| formula | case | theory | remark | result |
|---|---|---|---|---|
| N_O defect near the interface between amorphous HfO2 and the amorphous InGa3Zn2O8 beneath it | 0.6 Å deep in the a-InGa3Zn2O8 layer measured from interface 1, bonded to 1 Ga, 1 Hf and 1 Zn | TASK | one site in one model; a metastable level in HSE06; includes a wider rearrangement of the stack; not converged with the cell's size; the same calculation in HSE06 missed its lab check | +4/+3 CTL referenced to the VBM of amorphous InGa3Zn2O8 1.31 eV |
| interstitial O near the interface of amorphous Al2O3 on amorphous InGa3Zn2O8 | 5.8 Å into the amorphous InGa3Zn2O8 from interface 1, bonded to 1 O at charge +2, bonded to 1 Ga + 2 In + 1 Zn at charge -2 | DFT-HSE06 | one site in one model; a metastable level; the defect moves or rebonds away from this site; its depth differs with its charge; this method missed its lab check | -1/-2 CTL referenced to the VBM of amorphous InGa3Zn2O8 1.03 eV; trap depth below the conduction band of amorphous InGa3Zn2O8, -1/-2 transition 1.83 eV; -1/-2 CTL referenced to the VBM of amorphous Al2O3 0.61 eV; trap depth below the conduction band of amorphous Al2O3, -1/-2 transition 4.82 eV |